Computed values

r2SCAN gives BaCd2Sn2 (space group I4/mmm) a density ρ of 6.77 g/cm^3, an energy of cohesion of 2.57 eV/atom and a DOS(EF) of 0.301 per eV per atom.

r2SCAN predicts that ReTi (space group Pm-3m) has a density ρ of 13.00 g/cm^3, an energy of cohesion of 6.54 eV/atom and a DOS(EF) of 0.71 per eV per atom.

LAK gives KMg2Zn2P3 (space group R-3m) a magnetization M of 0.0 μ_B/atom.

r2SCAN gives BaRhPt3Au (space group P-6m2) an enthalpy of formation of -0.5 eV/atom.

HSE06 gives MnRb2Se2 (space group Ibam) a calculated bandgap of 3.1 eV.

r2SCAN predicts that EuHI2O (space group P2_1/m) (remark: the magnetic order is undecided) has a magnetization M of 1.2 μ_B/atom.

Experiment gives LaCoO3 (perovskite, R-3c) a band gap of 0.8 eV (approximate value) and a density of 7.3 g/cm³ (from unit-cell volume). r2SCANh predicts that LaCoO3 (space group P-1) has a calculated direct band gap of 1.94 eV and a density ρ of 7.19 g/cm^3.

r2SCAN predicts that MoO6Sr3 (space group P-31c) has a density ρ of 4.63 g/cm^3, an E_compound − E_competing phases of 36 meV atom⁻¹ and an energy of cohesion of 5.64 eV/atom.